crystal	case	theory	remark	lowest segregation energy E<sub>seg</sub>,min with respect to the most stable solute site in bulk Cu (negative if bound) [eV]
Co at the Σ11 [1-10] symmetric tilt grain boundary with (332) boundary plane in fcc Cu	0.83 solutes per nm² of boundary	PBEsol	the same calculation in r2SCAN missed its lab check; the solute's site lies off the boundary plane	0.01